Simulation summary

Crystal, Symmetry, System, Method, Remark, Result
Mg2GeSiN4, P21, +1% biaxial strain in the (010) plane, DFT (PBEsol), -, d_max from Si to its first coordination shell 1.776 Å; out-of-plane strain normal to (010) -0.648 %
CuInSiO4, I2_12_12_1, at 3 GPa, r2SCAN meta-GGA, -, d_max from Si to its first coordination shell 1.640 Å; volumetric strain -6.201 %
IrCoNi2Si4, Pm, +3% biaxial strain in the (001) plane, DFT (PBEsol), -, d_max from Si to its first coordination shell 2.766 Å; out-of-plane strain normal to (001) -2.761 %
SnSi3C2Ge2, Cmm2, at 7.5 GPa, r2SCAN meta-GGA, -, d_max from Si to its first coordination shell 1.889 Å; volumetric strain -5.827 %
CaMgSi, Pnma, +1.6% uniaxial strain along [001], DFT (PBE), -, d_max from Si to its first coordination shell 3.206 Å; average Poisson strain -0.355 %
FeB-type TiSi, -, +1.2% biaxial strain in the (100) plane, DFT (PBE), -, d_max from Si to its first coordination shell 2.770 Å; out-of-plane strain normal to (100) -1.007 %
ordered Si0.1Ge0.9, Imm2, -0.5% biaxial strain in the (100) plane, DFT (PBEsol), -, d_max from Si to its first coordination shell 2.421 Å; out-of-plane strain normal to (100) 0.241 %
ordered Sn0.25Si0.75C, Amm2, -, DFT (PBE), -, d_max from Si to its first coordination shell 2.002 Å
orthorhombic tridymite (SiO2), C2221, +3% uniaxial strain along [010], DFT (PBEsol), -, d_max from Si to its first coordination shell 1.621 Å; average Poisson strain -0.619 %
NbSi3C2Ge2, P3m1, at 6 GPa, DFT (PBEsol), doubtful: the result may have an error that comes from the set-up or the analysis, d_max from Si to its first coordination shell 2.565 Å
Si2CO6, C222, -, DFT (PBEsol), -, d_max from Si to its first coordination shell 1.615 Å
HfTi3Ge2Si6, P2, at 12 GPa, DFT (PBE), -, d_max from Si to its first coordination shell 3.249 Å; volumetric strain -7.465 %
HfTi3Si4, Pm, +1% uniaxial strain along [010], DFT (PBE), -, d_max from Si to its first coordination shell 2.848 Å; average Poisson strain -0.287 %
Ti2NbVSi4, Pmmm, -3% biaxial strain in the (001) plane, DFT (PBE), -, d_max from Si to its first coordination shell 2.941 Å; out-of-plane strain normal to (001) 3.423 %
ordered Sn0.25Si0.75O2, Pmmm, -1% biaxial strain in the (001) plane, DFT (PBEsol), -, d_max from Si to its first coordination shell 1.906 Å; out-of-plane strain normal to (001) 0.260 %
Si, C2/m, +2.4% uniaxial strain along [100], DFT (PBEsol), -, d_max from Si to its first coordination shell 2.429 Å; average Poisson strain -0.517 %